DFT results

With r2SCAN, we obtain for orthorhombic platinum silicide [Pnma, orthorhombic] (ε_biax = -2.4% in the (001) plane) a density of states within about 0.2 eV of the Fermi level of 0.243 states/eV per atom, an energy relative to the unstrained cell of 16.38 meV/atom and a mean in-plane stress, positive in tension of -7.282 GPa. Calculations on GaAl2As3 [P3m1, trigonal] with HSE06@PBE yield a calculated band gap of 1.89 eV. Calculations on tetragonal calcium titanate [I4/mcm, tetragonal] (uniaxial strain ε = -2% along [110]) with PBE yield a calculated smallest direct gap of 2.292 eV. When unstrained CaTiO3 (orthorhombic perovskite, Pnma) is measured, the smallest direct gap is 3.5 eV (Gamma-Gamma, approximate). With PBE, we obtain for chalcopyrite copper gallium diselenide (external pressure of 2 GPa) a calculated smallest direct gap of 0.166 eV. Experiment gives CuGaSe2 (chalcopyrite, I-42d) at ambient pressure a band gap of 1.7 eV.